Simulation summary

## La₂PtPd (R3̄m)
r2SCAN+SOC results
electronic DOS in a window of about ±0.2 eV centered on the Fermi energy: 0.503 states/eV per atom
avg. Fermi velocity vF: 4.691 10⁵ m/s

## W₂SSe₃ (Pmm2), neutral W vacancy (site 3 of 4), 24-atom supercell, referenced to the pure elements
r2SCAN+rVV10 results
energy of formation: 5.57 eV